half-Heusler TiFeTe, temperature: 300, bands: hse06, carriers: holes, doping: 19 | strained cells' levels (r2SCAN, without spin-orbit coupling) | valence-band deformation potential 1.6 eV
Y$_4$C$_3$ (I$\bar{4}$3d), temperature: 600, bands: hse06, carriers: holes, doping: 19 | strained cells' levels (r2SCAN, without spin-orbit coupling) | valence-band deformation potential 1.0 eV
Sr2ZnAs2 (Ibam), temperature: 600, bands: hse06, carriers: holes, doping: 19 | strained cells' levels (r2SCAN, without spin-orbit coupling) | valence-band deformation potential 1.4 eV
Sn$_2$CaN$_2$ (R$\bar{3}$m), temperature: 600, bands: hse06, carriers: holes, doping: 19 | strained cells' levels (r2SCAN, without spin-orbit coupling) | valence-band deformation potential 2.7 eV
Li2HfTiIr2GeSi (P-4m2), temperature: 900, bands: hse06, carriers: holes, doping: 19 | strained cells' levels (r2SCAN, without spin-orbit coupling) | valence-band deformation potential 1.6 eV
CdCu$_2$SiTeSe$_3$ (Cm) | strained cells' levels (r2SCAN, without spin-orbit coupling) | valence-band deformation potential 1.7 eV
Mo$_2$OsTe$_4$ (P$\bar{1}$), temperature: 600, bands: hse06, carriers: holes, doping: 19 | strained cells' levels (r2SCAN, without spin-orbit coupling) | valence-band deformation potential 2.3 eV
NaInSb2 (P-421m), temperature: 600, bands: hse06, carriers: holes, doping: 19 | strained cells' levels (r2SCAN, without spin-orbit coupling) | valence-band deformation potential 0.4 eV
CeBaAs$_2$ (R$\bar{3}$m), temperature: 600, bands: hse06, carriers: holes, doping: 19 | strained cells' levels (r2SCAN, without spin-orbit coupling) | valence-band deformation potential 1.7 eV
Sn$_4$AsP$_3$ (R$\bar{3}$), temperature: 600, bands: hse06, carriers: holes, doping: 19 | strained cells' levels (r2SCAN, without spin-orbit coupling) | valence-band deformation potential 2.1 eV
SnHgSrBa (P4/nmm), temperature: 300, bands: hse06, carriers: holes, doping: 19 | strained cells' levels (r2SCAN, without spin-orbit coupling) | valence-band deformation potential 1.5 eV
wurtzite AlAs (P63mc), temperature: 300, bands: hse06, carriers: holes, doping: 19 | strained cells' levels (r2SCAN, without spin-orbit coupling) | valence-band deformation potential 3.1 eV
Nb$_3$Bi$_2$Te$_5$ (I$\bar{4}$3m), temperature: 600, bands: hse06, carriers: holes, doping: 19 | strained cells' levels (r2SCAN, without spin-orbit coupling) | valence-band deformation potential 1.5 eV
Ag2BeGeTe4 (I-4), temperature: 900, bands: hse06, carriers: holes, doping: 19 | strained cells' levels (r2SCAN, without spin-orbit coupling) | valence-band deformation potential 2.4 eV
AgCu$_3$P$_8$ (P1), temperature: 600, bands: hse06, carriers: holes, doping: 19 | strained cells' levels (r2SCAN, without spin-orbit coupling) | valence-band deformation potential 2.8 eV
Zn2AuInTe4 (Pmn21) | strained cells' levels (r2SCAN, without spin-orbit coupling) | valence-band deformation potential 2.4 eV